Calculated properties

We ran HSE06-D3(BJ)//r2SCAN+rVV10 on the reaction 2 As (top layer) → As2(g) + a dimer vacancy (desorption of a group V dimer) at the two atoms of one dimer (bare As and bare As) on clean Si(001)-(2×1) surface, ε<sub>xx</sub> = ε<sub>yy</sub> = +3.0% (2.51 nm² supercell) (remark: not checked against measurements) and found that its reaction energy with products at infinite separation is 5.66 eV.
When the reaction CH2CC* → CHCC* + H* on Si-terminated NbSi2(10-12) is calculated with optB88-vdW//rev-vdW-DF2 (remark: not checked against measurements; the surface itself rearranges), the reaction energy relative to isolated adsorbed species, without coadsorbate interactions is -0.20 eV.
When the reaction RuO4 → RuO3* + O* (dissociative adsorption) on clean tungsten (110) surface (1.13 nm² supercell) is calculated with r2SCAN+rVV10 (remark: not checked against measurements; other bonds change too), the reaction energy ΔE, separated reactants → product is -9.65 eV.
When the reaction Ru(chd)(CO)3 → Ru(chd)(CO)2* + CO (Ru(chd)(CO)3 = tricarbonyl(1,3-cyclohexadiene)ruthenium) at a full inhibitor layer of bis(dimethylamino)dimethylsilane (bound by SiMe2(NMe2)2 + H* → SiC4H12N* + C2H7N; 0.7 per nm²) on methylated a-SiO<sub>2</sub> (SiOCH model) with 2.8 Si-CH<sub>3</sub> and 1.4 OH per nm² (surface cell area 1.45 nm²) is calculated with optB88-vdW//r2SCAN+rVV10 (remark: not checked against measurements; one patch of a glass that a learned potential made; the slab may have a lower form), the E(separated products) − E(separated reactants) is 1.22 eV.
We ran RPBE//rev-vdW-DF2 on SiH<sub>2</sub>SiH<sub>2</sub>* → 2 SiH<sub>2</sub>* on Si-terminated NiSi<sub>2</sub>(111) (remark: not checked against measurements) and found that its reaction energy relative to isolated adsorbed species, without coadsorbate interactions is 0.48 eV.
We ran r2SCAN+rVV10 on the reaction RuO3(OH)* + H2 → RuHO2(OH)2* on AlN(0001), with NH2 on three in four of the top Al atoms and NH3 on the rest, carrying the product of N-H* + RuO4 → N-RuO3(OH)* (surface cell area 1.00 nm²) (remark: not checked against measurements; other bonds change too; the polar slab has an unscreened field; the reference surface relaxed to a lower form; the surface rearranged as it relaxed) and found that its reaction energy with the products still adsorbed, referenced to the separated reactants is 0.50 eV.
We ran rev-vdW-DF2 on cyclo[C(O)CH<sub>2</sub>CHCHCHCHCH<sub>2</sub>CH]* → cyclo[C(O)CH<sub>2</sub>CHCHCHCHCHCH]* + H* on Cu(111) (remark: not checked against measurements) and found that its reaction energy relative to isolated adsorbed species, without coadsorbate interactions is 0.06 eV.
When the reaction O3* → O2* + O* on Ir(111) precovered with 1.2 (MeCp) per nm² (1.61 nm² cell) is calculated with rev-vdW-DF2 (remark: not checked against measurements; an adsorbed state may be short-lived; it may split as it lands), the reaction energy relative to isolated adsorbed species, without coadsorbate interactions is -2.16 eV.
We ran r2SCAN on r2SCAN+rVV10 geometries on the reaction In-O + HF → In-F + H-O of one molecule with one In-O bond in non-crystalline In<sub>2</sub>O<sub>3</sub> (3-bond average, typical sites) (remark: the same calculation in r2SCAN+rVV10 missed its lab check on reaction energies; a learned potential made the glass; the search is unsure in glasses with a metal; at some sites the attacked bond doesn't fully break) and found that its reaction energy ΔE referenced to the isolated molecule and the bare glass, negative if favorable is 0.05 eV.
When the reaction SiH2(g) + H* → SiH3* (insertion in a surface bond) at a surface Si atom on H-covered Si(001)-2×1, strained by +1.5% in its plane (2.44 nm² cell) is calculated with ωB97M-V//r2SCAN+rVV10 with a CCSD(T) cluster correction (remark: not checked against measurements; a structure isn't fully relaxed), the reaction energy ΔE, separated reactants → product is -2.74 eV.
When the reaction Al(CH3CH(CH2)CH3)3* + TiCpCl3* → Al(CH3CH(CH2)CH3)3Cl* + TiCpCl2* on Al-terminated γ-TiAl(110) is calculated with rev-vdW-DF2 (remark: this method puts whole depositions too far uphill), the reaction energy relative to isolated adsorbed species, without coadsorbate interactions is -1.06 eV.
When *Hf(NH<sub>3</sub>) → *Hf + *NH<sub>3</sub> on HfN(100), Hf/N-terminated is calculated with r2SCAN+rVV10//rev-vdW-DF2 (remark: this method puts whole depositions too far uphill; the program warned about an electronic state), the reaction energy relative to isolated adsorbed species, without coadsorbate interactions is 0.08 eV.
When the reaction CH2CCHCH* → CHCHCCH* + H* on Rh(111) is calculated with RPBE//rev-vdW-DF2 (remark: not checked against measurements), the reaction energy relative to isolated adsorbed species, without coadsorbate interactions is 0.00 eV.
We ran HSE06-D3(BJ)//r2SCAN+rVV10 on the reaction O-H* + HfCl4 → O-HfCl3* + HCl at a full inhibitor layer of butylphosphonic acid (bound by BuPO3H2 + OH* → PC4H10O3* + H2O; 3.4 per nm²), less one molecule per cell, on amorphous MoO3 with 4.1 OH per nm² (a model of molybdenum's native oxide) (1.46 nm² cell) (remark: not checked against measurements; a structure isn't fully relaxed; one patch of a glass that a learned potential made; the reference layer relaxed to a lower form) and found that its E(separated products) − E(separated reactants) is -1.29 eV.
We ran RPBE//rev-vdW-DF2 on the reaction Rh(Me-amd)* → Rh(CH3NC(CH2)NCH3)* + H* on Si-terminated MnP-type RhSi(011) (axes b < a < c) (Me-amd: N,N'-dimethylacetamidinate) (remark: this method puts whole depositions too far uphill) and found that its reaction energy relative to isolated adsorbed species, without coadsorbate interactions is 0.47 eV.
When splitting of chemisorbed SiHF<sub>2</sub> into adsorbed SiHF and a fluorine adatom on Si-terminated Mo<sub>3</sub>Si(110) is calculated with optB88-vdW//rev-vdW-DF2 (remark: not checked against measurements), the reaction energy relative to isolated adsorbed species, without coadsorbate interactions is 0.28 eV.